DFT results

Task: estimate the DFT-r2SCAN result for ErPt2Sn in P63/mmc.
Answer: plasma energy 4.85 eV, root mean square (RMS) electron velocity on the Fermi surface 6.55 ×10⁵ m/s, figure of merit ρ0λ 14.6 ×10⁻¹⁶ Ω m², min. plasma freq. 3.32 eV, Drude plasma energy (maximum over directions) 5.45 eV and ρλ along the most favorable axis 12.1 ×10⁻¹⁶ Ω m²

Q: What does DFT-r2SCAN give for Mn9Ti2Hf in #12?
A: The orbital-resolved DOS at EF for Hf 5d (eV⁻¹ per Hf atom) is 0.50, the orbital-resolved DOS at EF for Ti 3d (eV⁻¹ per Ti atom) is 0.69 and the orbital-resolved DOS at EF for Mn 3d (eV⁻¹ per Mn atom) is 0.44.